We ran LAK on r2SCAN geometries on a Zn atom (bonded to 4 O; 3.84 Å from the defect) at interstitial H (charge +1; as a hydroxyl; nearest metals Zn at 2.5 Å, Zn at 2.5 Å, In at 2.6 Å, Zn at 2.7 Å and Ga at 3.1 Å) in amorphous InGaZnO$_{4}$ (a-InGaZnO$_{4}$) (remark: such values missed their lab check; a learned potential made the glass; includes a lasting rearrangement of the glass) and found that its quadrupole coupling C_Q of ⁶⁷Zn is 23.2 MHz. When a Zn atom (bonded to 4 O; 3.90 Å from the defect) (the higher in coupling of 2 such) at an O vacancy (charge +2; the missing O was bonded to 1 In, 2 Ga and 1 Zn; nearest metals Ga at 2.4 Å, Zn at 2.5 Å, In at 2.5 Å, Ga at 2.8 Å and Ga at 3.6 Å) in amorphous multicomponent oxide with In, Ga and Zn cations in a mole ratio of 1:2:1 is calculated with r2SCAN meta-GGA (remark: such values missed their lab check; a learned potential made the glass), the quadrupole coupling C_Q of ⁶⁷Zn is 22.8 MHz and the field-gradient asymmetry η is 0.81. We ran LAK on r2SCAN geometries on a Zn atom (bonded to 4 O; 3.48 Å from the defect) at an O vacancy holding one H (charge -1; as H on metal; the missing O was bonded to 2 In and 1 Zn; nearest metals In at 1.9 Å, Zn at 2.1 Å, In at 2.2 Å, In at 3.2 Å and Zn at 3.6 Å) in amorphous InZnO_x (In/Zn = 1/1) (remark: such values missed their lab check; a learned potential made the glass; the structure isn't a minimum in HSE06; it may ionize in a larger cell; metals trap two of the electrons, and in HSE06 such forms are almost never as stable as charge +1) and found that its quadrupole coupling C_Q of ⁶⁷Zn is 12.1 MHz. When a Zn atom (bonded to 4 O; 3.56 Å from the defect) at an O vacancy holding two H (charge 0; as two H on metals; the missing O was bonded to 2 In and 1 Ga; nearest metals Ga at 1.8 Å, In at 2.1 Å, Zn at 3.0 Å, In at 3.2 Å and Zn at 3.4 Å) in amorphous In-Ga-Zn oxide (In:Ga:Zn = 5:1:6) is calculated with HSE06 on r2SCAN geometries (remark: such values missed their lab check; a learned potential made the glass; includes a lasting rearrangement of the glass), the quadrupole coupling C_Q of ⁶⁷Zn is 17.8 MHz.